r²SCAN run on α-quartz GeO2 in P3121, Hf on Ge's site next to P on Ge's site, charge +1, C1 symmetry, atom: the defect's P, with 4 O as neighbours finished: ω_E (stiffest axis, all other atoms clamped) = 780 1/cm, middle principal Einstein frequency of the atom with the rest of the lattice held fixed = 725 1/cm, lowest principal Einstein frequency of the atom with the rest of the lattice held fixed = 719 1/cm
r²SCAN run on CuAu-I ordered InGaAs₂ in P4̄m2, H–vacancy defect pair (Hᵢ–V_In), In and Ga in alternate (001) planes (the real alloy is mostly random), charge -2, Cs symmetry, atom: the defect's H, with 1 As as neighbours finished: ω_E (stiffest axis, all other atoms clamped) = 2140 1/cm, middle principal Einstein frequency of the atom with the rest of the lattice held fixed = 573 1/cm, lowest principal Einstein frequency of the atom with the rest of the lattice held fixed = 492 1/cm
PBEsol at r2SCAN's lattice run on beta-gallium oxide, substitutional Be impurity at the Ga site, charge -1, at a 4-fold site of Ga, Cs symmetry, atom: the defect's Be, with 4 O as neighbours finished: ω_E (stiffest axis, all other atoms clamped) = 688 1/cm
HSE06 at r2SCAN's lattice run on BN in F-43m, Si on B's site next to a vacancy of B, charge +1, Cs symmetry, atom: the defect's Si, with 4 N as neighbours (remark: the ground state's spin is unsure) finished: ω_E (stiffest axis, all other atoms clamped) = 709 1/cm
r²SCAN run on zinc-blende InP in F-43m, N on P's site next to a vacancy of P, charge +1, C1 symmetry, atom: the defect's N, with 4 In as neighbours (remark: the structure may be metastable in r2SCAN) finished: ω_E (stiffest axis, all other atoms clamped) = 475 1/cm, middle principal Einstein frequency of the atom with the rest of the lattice held fixed = 414 1/cm, lowest principal Einstein frequency of the atom with the rest of the lattice held fixed = 386 1/cm
r²SCAN run on silicon, Li–Sn defect pair (Liᵢ–Sn_Si), charge +1, C2v symmetry, atom: the defect's Li, with 9 Si and 1 Sn as neighbours finished: ω_E (stiffest axis, all other atoms clamped) = 408 1/cm, middle principal Einstein frequency of the atom with the rest of the lattice held fixed = 388 1/cm, lowest principal Einstein frequency of the atom with the rest of the lattice held fixed = 378 1/cm, highest single-atom vibrational wavenumber in a 64-site cell with one k-point and all other atoms frozen = 407 1/cm
r²SCAN run on A-lanthanum oxide, Si–Al defect pair (Si_La–Al_La), charge -1, C1 symmetry, atom: the defect's Si, with 3 O as neighbours (remark: the structure may be metastable in r2SCAN) finished: ω_E (stiffest axis, all other atoms clamped) = 507 1/cm, middle principal Einstein frequency of the atom with the rest of the lattice held fixed = 474 1/cm, lowest principal Einstein frequency of the atom with the rest of the lattice held fixed = 387 1/cm
r²SCAN run on 2H-molybdenum disulfide, P–N defect pair (P_S–N_S), 2H polytype, at the measured lattice, charge 0, C3v symmetry, atom: the defect's P, with 1 N and 3 Mo as neighbours (remark: the structure may be metastable in r2SCAN) finished: ω_E (stiffest axis, all other atoms clamped) = 332 1/cm, middle principal Einstein frequency of the atom with the rest of the lattice held fixed = 331 1/cm, lowest principal Einstein frequency of the atom with the rest of the lattice held fixed = 319 1/cm
r²SCAN run on 2H-tungsten diselenide, vacancy–N defect pair (V_Se–N_Se), 2H polytype, at the measured lattice, charge -1, C1 symmetry, atom: the defect's N, with 3 W as neighbours (remark: the ground state's spin is unsure) finished: ω_E (stiffest axis, all other atoms clamped) = 595 1/cm, middle principal Einstein frequency of the atom with the rest of the lattice held fixed = 575 1/cm, lowest principal Einstein frequency of the atom with the rest of the lattice held fixed = 530 1/cm
r²SCAN run on sphalerite (zinc sulfide), substitutional P impurity at the S site, charge -1, Td symmetry, atom: the defect's P, with 4 Zn as neighbours finished: ω_E (stiffest axis, all other atoms clamped) = 353 1/cm, middle principal Einstein frequency of the atom with the rest of the lattice held fixed = 353 1/cm, lowest principal Einstein frequency of the atom with the rest of the lattice held fixed = 353 1/cm
r²SCAN run on hafnon (hafnium silicate), Si–N defect pair (Si_Hf–N_O), charge 0, Cs symmetry, atom: the defect's Si, with 5 O, 1 N and 1 Si as neighbours (remark: may depend on the cell's size and k-points) finished: ω_E (stiffest axis, all other atoms clamped) = 459 1/cm, middle principal Einstein frequency of the atom with the rest of the lattice held fixed = 452 1/cm, lowest principal Einstein frequency of the atom with the rest of the lattice held fixed = 335 1/cm
r²SCAN run on monoclinic zirconia, Si–Ge defect pair (Si_Zr–Ge_Zr), charge +1, C1 symmetry, atom: the defect's Si, with 4 O as neighbours finished: ω_E (stiffest axis, all other atoms clamped) = 655 1/cm, middle principal Einstein frequency of the atom with the rest of the lattice held fixed = 602 1/cm, lowest principal Einstein frequency of the atom with the rest of the lattice held fixed = 525 1/cm
r²SCAN run on germanium, Si–B defect pair (Si_Ge–B_Ge), at the measured lattice, charge -1, C3v symmetry, atom: the defect's Si, with 1 B and 3 Ge as neighbours finished: ω_E (stiffest axis, all other atoms clamped) = 354 1/cm, middle principal Einstein frequency of the atom with the rest of the lattice held fixed = 332 1/cm, lowest principal Einstein frequency of the atom with the rest of the lattice held fixed = 332 1/cm
r²SCAN run on zirconium silicate in I4₁/amd, H–H defect pair (Hᵢ–Hᵢ), charge 0, C2 symmetry, atom: the other of the defect's two H, with 1 H and 1 Zr as neighbours finished: ω_E (stiffest axis, all other atoms clamped) = 3171 1/cm, middle principal Einstein frequency of the atom with the rest of the lattice held fixed = 995 1/cm, lowest principal Einstein frequency of the atom with the rest of the lattice held fixed = 791 1/cm
r²SCAN run on hafnium oxide in Pca2₁, F–C defect pair (F_O–C_O), charge +1, at a 3-fold site of O, C1 symmetry, atom: the defect's C, with 1 O and 4 Hf as neighbours (remark: the structure may be metastable in r2SCAN) finished: ω_E (stiffest axis, all other atoms clamped) = 779 1/cm, middle principal Einstein frequency of the atom with the rest of the lattice held fixed = 546 1/cm, lowest principal Einstein frequency of the atom with the rest of the lattice held fixed = 441 1/cm
r²SCAN run on cubic diamond (carbon), C–B defect pair (Cᵢ–B_C), charge 0, C1 but nearly Cs symmetry, atom: the defect's B, with 5 C as neighbours finished: ω_E (stiffest axis, all other atoms clamped) = 957 1/cm, middle principal Einstein frequency of the atom with the rest of the lattice held fixed = 940 1/cm, lowest principal Einstein frequency of the atom with the rest of the lattice held fixed = 879 1/cm